Compound & Symmetry & Case & Theory & Remark & Result & measured \\
\hline
ordered MoSe$_{0.5}$S$_{1.5}$ & - & two-dimensional crystal, +1.2% uniaxial strain along a shortest lattice vector & GFN1-xTB (tight binding) & - & orientationally averaged effective hole mass (harmonic average) 1.267 m_0; ΔE vs. the undeformed cell 1.064 meV atom⁻¹; σ$_{2D}$ (uniaxial, tensile positive) 0.887 N/m & - \\
SnGeSi$_{2}$O$_{8}$ & Immm & -1% uniaxial strain along [100] & DFT-PBEsol & - & orientationally averaged effective hole mass (harmonic average) 1.316 m_0; ΔE vs. the undeformed cell 1.358 meV atom⁻¹; uniaxial stress σ (positive in tension) -4.487 GPa & - \\
ZrSi$_{4}$GeN$_{8}$ & I$\bar{4}$ & +1.6% biaxial strain in the (001) plane, other dimensions held & GFN1-xTB (tight binding) & doubtful & orientationally averaged effective hole mass (harmonic average) 7.995 m_0 & - \\
LaYAl$_{2}$O$_{6}$ & P4/mmm & - & DFT-r2SCAN & doubtful & orientationally averaged effective hole mass (harmonic average) 0.865 m_0 & - \\
HfTi3O8 & C2/m & +1% biaxial strain in the (100) plane & DFT-PBEsol & - & orientationally averaged effective hole mass (harmonic average) 2.491 m_0; ΔE vs. the undeformed cell 2.072 meV atom⁻¹; average in-plane stress (σ$_{xx}$ + σ$_{yy}$)/2 (tensile > 0) 3.241 GPa & - \\
ordered Sn$_{0.5}$Si$_{0.5}$O$_{2}$ & P2$_{1}$2$_{1}$2 & - & r2SCAN+rVV10 & doubtful & orientationally averaged effective hole mass (harmonic average) 2.127 m_0 & - \\
PbBi2TiO6 & R32 & at 6 GPa & DFT-PBE & - & orientationally averaged effective hole mass (harmonic average) 0.668 m_0 & - \\
W$_{4}$S$_{3}$Se$_{4}$Te & Cm & +1.6% uniaxial strain along [010], other dimensions held & r2SCAN+D3(BJ) & - & orientationally averaged effective hole mass (harmonic average) 0.808 m_0; ΔE vs. the undeformed cell 3.177 meV atom⁻¹; uniaxial stress σ (positive in tension) 3.178 GPa & - \\
Pb$_{4}$SnSe$_{3}$Te$_{2}$ & Cm & - & DFT-r2SCAN & doubtful & orientationally averaged effective hole mass (harmonic average) 0.124 m_0 & - \\
K3TaO8 & I-42m & -0.75% biaxial strain in the (001) plane & r2SCAN+D3(BJ)-ATM & doubtful & orientationally averaged effective hole mass (harmonic average) 3.699 m_0 & - \\
Ge2N2O & Cmc21 & - & DFT-r2SCAN & - & orientationally averaged effective hole mass (harmonic average) 1.470 m_0 & - \\
ordered Cs$_{0.5}$Li$_{1.5}$S & P$\bar{3}$m1 & -2% biaxial strain in the (0001) plane & DFT-PBE & - & orientationally averaged effective hole mass (harmonic average) 2.507 m_0 & - \\
β-Hg2MoO4 & P21/c & - & DFT (LDA) & - & orientationally averaged effective hole mass (harmonic average) 0.802 m_0 & - \\
Mg3Cd3SeTe5 & P3m1 & +1.5% shear strain between [11-20] and [1-100] & DFT-PBE & - & orientationally averaged effective hole mass (harmonic average) 0.328 m_0; ΔE vs. the undeformed cell 0.308 meV atom⁻¹; σ$_{shear}$ 0.188 GPa & - \\
6H-SiC & P6$_{3}$mc & +1% biaxial strain in the (0001) plane & DFT-PBE & - & orientationally averaged effective hole mass (harmonic average) 0.610 m_0; ΔE vs. the undeformed cell 3.657 meV atom⁻¹; average in-plane stress (σ$_{xx}$ + σ$_{yy}$)/2 (tensile > 0) 5.548 GPa & SiC (6H, P63mc): hole mass 1 m_e (p-type, Hall measurements) \\
ZnCd$_{2}$WN$_{4}$ & Pc & +1.5% biaxial strain in the (001) plane & WC & - & orientationally averaged effective hole mass (harmonic average) 1.257 m_0 & - \\
Hf3TiO8 & P2/m & at 3 GPa & WC & - & orientationally averaged effective hole mass (harmonic average) 1.895 m_0 & - \\
KCaBi & P4/nmm & - & DFT-PBEsol & - & orientationally averaged effective hole mass (harmonic average) 2.018 m_0 & - \\
Sr$_{2}$H$_{2}$ClBr & P4mm & - & rev-vdW-DF2 & - & orientationally averaged effective hole mass (harmonic average) 0.839 m_0 & - \\
AlB3N4 & Pmm2 & at 2 GPa & rev-vdW-DF2 & doubtful & orientationally averaged effective hole mass (harmonic average) 1.148 m_0 & - \\
Ba$_{3}$ZrTi$_{2}$O$_{9}$ & Pmm2 & - & GLLB-SC & doubtful & orientationally averaged effective hole mass (harmonic average) 1.548 m_0 & - \\
chalcopyrite MgSiAs$_{2}$ & I$\bar{4}$2d & - & mBJ & - & orientationally averaged effective hole mass (harmonic average) 0.314 m_0 & - \\
Ge$_{5}$Si$_{9}$ & C2 & - & DFT-PBE & - & orientationally averaged effective hole mass (harmonic average) 0.164 m_0 & - \\
CsKAgBiBr$_{6}$ & F$\bar{4}$3m & - & GLLB-SC & - & orientationally averaged effective hole mass (harmonic average) 0.395 m_0 & - \\